the reaction Ru(cymene)(tmm)(g) + 19 O2(g) → Ru(s) + 14 CO2(g) + 10 H2O(g), cymene: p-cymene, tmm: trimethylenemethane / r2SCAN+rVV10//rev-vdW-DF2 (remark: this method missed its lab check, putting depositions too far uphill) / reaction energy (electronic): -77.92 eV / reaction free energy at 200 °C with each gas at 1 bar: -79.87 eV / reaction free energy at 300 °C with each gas at 1 bar: -80.36 eV / reaction free energy at 400 °C with each gas at 1 bar: -80.87 eV
reaction Mo((CH3)3CN)2Cl2(g) + CH3CH2OH(g) → Mo(s) + 2 CH3C(CH3)NH(g) + CH3CHO(g) + C2H4(g) + 2 HCl(g) / r2SCAN+rVV10//rev-vdW-DF2 (remark: this method missed its lab check, putting depositions too far uphill) / reaction energy (electronic): 4.47 eV / reaction free energy at 200 °C with each gas at 1 bar: 1.00 eV / reaction free energy at 300 °C with each gas at 1 bar: 0.37 eV / reaction free energy at 400 °C with each gas at 1 bar: -0.25 eV
reaction IrCl(CO)3(g) + 1/2 Zn(C2H5)2(g) → Ir(s) + 1/2 ZnCl2(g) + 1/2 C2H4(g) + 1/2 C2H6(g) + 3 CO(g) / RPBE//rev-vdW-DF2 (remark: this method missed its lab check, putting depositions too far uphill) / reaction energy (electronic): 1.25 eV / reaction free energy at 200 °C with each gas at 1 bar: -0.83 eV / reaction free energy at 300 °C with each gas at 1 bar: -1.22 eV / reaction free energy at 400 °C with each gas at 1 bar: -1.61 eV
the reaction Rh(EtCp)(cod)(g) + 0.9911 chd(g) → Rh(s) + 2.743 cyclo[C(CHCH3)CHCHCHCH](g) + 1.746 CH4(g), chd: 1,3-cyclohexadiene, cod: 1,5-cyclooctadiene / r2SCAN+rVV10//rev-vdW-DF2 (remark: this method missed its lab check, putting depositions too far uphill) / reaction energy (electronic): 1.44 eV / reaction free energy at 200 °C with each gas at 1 bar: -1.13 eV / reaction free energy at 300 °C with each gas at 1 bar: -1.61 eV / reaction free energy at 400 °C with each gas at 1 bar: -2.09 eV
reaction Co(Me-amd)2(g) + 2/3 Si3H8(g) → CoSi2(s) + HMe-amd(g) + CH3NCNCH3(g) + 1/2 C2H4(g) + 8/3 H2(g), HMe-amd: N,N'-dimethylacetamidine, Me-amd: N,N'-dimethylacetamidinate / optB88-vdW//rev-vdW-DF2 (remark: this method missed its lab check, putting depositions too far uphill) / reaction energy (electronic): -1.11 eV / reaction free energy at 200 °C with each gas at 1 bar: -3.16 eV / reaction free energy at 300 °C with each gas at 1 bar: -3.55 eV / reaction free energy at 400 °C with each gas at 1 bar: -3.94 eV
the reaction Ti(N(CH3)2)3Cp(g) + 3/2 [AlI3]2(g) + 11/2 H2(g) → Al3Ti(s) + 3 CH3NCH2(g) + 5/2 C2H4(g) + 9 HI(g) / optB88-vdW//rev-vdW-DF2 (remark: this method missed its lab check, putting depositions too far uphill) / reaction energy (electronic): 14.69 eV / reaction free energy at 200 °C with each gas at 1 bar: 9.16 eV / reaction free energy at 300 °C with each gas at 1 bar: 8.11 eV / reaction free energy at 400 °C with each gas at 1 bar: 7.08 eV
reaction Ta(CH3)3Cl2(g) + 2 Si3H8(g) → TaSi2(s) + SiCl2(g) + 3 SiH3CH3(g) + 7/2 H2(g) / optB88-vdW//rev-vdW-DF2 (remark: this method missed its lab check, putting depositions too far uphill) / reaction energy (electronic): -1.91 eV / reaction free energy at 200 °C with each gas at 1 bar: -4.20 eV / reaction free energy at 300 °C with each gas at 1 bar: -4.64 eV / reaction free energy at 400 °C with each gas at 1 bar: -5.07 eV
gas-to-solid reaction forming one WSi2(s) from W(C6H6)2(g) and 4 SiH3Cl(g), with 2 SiCl2(g), 6 C2H2(g) and 6 H2(g) as by-products / rev-vdW-DF2 (remark: this method missed its lab check, putting depositions too far uphill) / reaction energy (electronic): 13.05 eV / reaction free energy at 200 °C with each gas at 1 bar: 5.87 eV / reaction free energy at 300 °C with each gas at 1 bar: 4.55 eV / reaction free energy at 400 °C with each gas at 1 bar: 3.20 eV